{"formula": "BaNb2(CN)6", "sg": "P6/mmm", "xc": "r2SCAN meta-GGA", "E_form [eV per atom]": 0.29}
{"formula": "BaMg2Sb2", "sg": "I4/mmm", "xc": "HSEsol", "calculated minimum direct energy gap [eV]": 1.06, "ρ [g/cc]": 4.77, "energy relative to competing phases [meV per atom]": 40, "measured": "BaMg2Sb2 (Al2CaSi2 type, P-3m1): density = 4.47 g/cm³ (X-ray density)"}